Task: estimate the PET-OMat-S (machine-learned potential) result for B19 AuTi (biaxial ε∥ = +1.5%, (001) plane).
Answer: lowest optical phonon at the zone centre (negative if imaginary) 64.36 cm⁻¹

Task: estimate the r2SCAN meta-GGA result for BeCN2 (I-42d) (at 3 GPa).
Answer: lowest optical phonon at the zone centre (negative if imaginary) 137.0 cm⁻¹, mean lattice thermal conductivity at 300 K 26.64 W/(m K), lattice thermal conductivity across the c axis at 300 K 21.01 W/(m K), lattice thermal conductivity along the c axis at 300 K 37.91 W/(m K) and mean lattice thermal conductivity at 300 K with a single isotope of each element 26.69 W/(m K)

Q: What does r2SCAN meta-GGA give for Al4Ir2Rh (No. 166)?
A: The volume is 14.8 Å³ per atom.

Task: estimate the DFT (PBEsol) result for CaO2 (calcium peroxide) (No. 63) (fixed SrO2 cell).
Answer: lowest optical phonon at the zone centre (negative if imaginary) 74.96 cm⁻¹

Q: What does MACE-MPA-0 (machine-learned potential) give for SnIrNb (No. 216) (biaxial ε∥ = +0.8%, (001) plane)?
A: The volume is 20.6 Å³ per atom.

Q: What does DFT (PBEsol) give for SrCdSn2O6 (R3)?
A: The energy of formation is -1.89 eV per atom.

Q: What does GFN1-xTB (tight binding) give for Ga3AlN4 (P-43m) (-0.8% uniaxial strain along [001])?
A: The energy relative to the unstrained cell is 0.250 meV/atom and the uniaxial stress, positive in tension is -0.760 GPa.

Q: What does r²SCAN+D3(BJ) give for As4SOSe4 (No. 8)?
A: The energy of formation is -0.24 eV per atom.

Q: What does SevenNet-0 (machine-learned potential) give for Mo5Sc (No. 12) (biaxial ε∥ = -0.75%, (001) plane) (remark: without LO-TO splitting)?
A: The top optical phonon is 233 cm⁻¹.

Q: What does r2SCAN meta-GGA give for Cu4TiAgPt4 (No. 47) (biaxial ε∥ = -3%, (100) plane)?
A: The volume is 13.8 Å³ per atom.

Task: estimate the r²SCAN+SOC result for Rh2Sn3Pb (Fmm2).
Answer: volume 20.3 Å³ per atom

Task: estimate the DFT (PBEsol) result for V3Zr (No. 225).
Answer: bulk modulus 155 GPa

Q: What does r²SCAN+rVV10 give for HfCu2P2 (No. 164) (under an applied pressure of 8 GPa)?
A: The volume is 14.3 Å³ per atom.

Task: estimate the DFT (PBEsol) result for LiGaSe2 (lithium gallium selenide) (No. 156).
Answer: bulk modulus 35 GPa

Q: What does r2SCAN meta-GGA give for SrCaPtAu (C2)?
A: The volume is 25.9 Å³ per atom.

Q: What does HSE06 hybrid DFT give for AgTiSc (No. 129)?
A: The computed band gap is 0.00 eV.

Task: estimate the DFT (PBEsol) result for PbFe5 (No. 164).
Answer: net moment 1.92 μB per atom

Task: estimate the r²SCAN+rVV10 result for SnSTe (P-6m2) (on the lattice of TiSTe).
Answer: lowest optical phonon at the zone centre (negative if imaginary) 30.39 cm⁻¹

Q: What does r2SCAN meta-GGA give for AlAg3 (No. 166)?
A: The Drude plasma energy (mean over directions) is 7.274 eV, the Drude plasma energy (in the basal plane) is 7.253 eV, the Drude plasma energy (along c) is 7.316 eV, the resistivity times mean free path, ρλ (mean over directions) is 10.91 10⁻¹⁶ Ω m², the resistivity times mean free path, ρλ (in the basal plane) is 10.32 10⁻¹⁶ Ω m² and the resistivity times mean free path, ρλ (along c) is 12.31 10⁻¹⁶ Ω m².

Task: estimate the HSE06 hybrid DFT result for L12 trinickel silicide (sheared by +6.75% between the [110] and [001] axes) (remark: without LO-TO splitting).
Answer: top optical phonon 357 cm⁻¹

Task: estimate the DFT-LDA result for omega-niobium (ε_[1-100] = +3%, uniaxial).
Answer: density of states within about 0.2 eV of the Fermi level 0.926 states/eV per atom, mean Fermi velocity 4.535 10⁵ m/s, energy relative to the unstrained cell 8.480 meV/atom and uniaxial stress, positive in tension 4.668 GPa

Task: estimate the rVV10 result for hexagonal Sb2Te (ε_[1-100] = -1.6%, uniaxial).
Answer: volume 33.5 Å³ per atom

Task: estimate the r2SCAN meta-GGA result for Hf3ZrCN3 (Pmmm).
Answer: density of states within about 0.2 eV of the Fermi level 0.285 states/eV per atom

Q: What does r2SCAN meta-GGA give for Al5Pt (No. 140)?
A: The density is 5.436 g/cm³, the mean distance to the nearest neighbour is 2.601 Å, the lattice constant a is 6.367 Å, the lattice constant c is 9.948 Å and the mean distance from the Pt site to its 10 nearest neighbours is 2.623 Å.